Sr3YRhO6 (R-3c), Gd substituting for Y, 1 in 4 by GGA-PBEsol -> computed widest gap near the Fermi level 2.125 eV, computed gap between filled and empty levels 2.125 eV